Task: estimate the DFT-HSE06 result for the W_Hf-Mg_Hf associate in monoclinic HfO₂ (remark: some electrons of W_Hf(-3) may be the host's own).
Answer: pair binding energy for Fermi energy at the conduction band edge (positive means attraction) -0.59 eV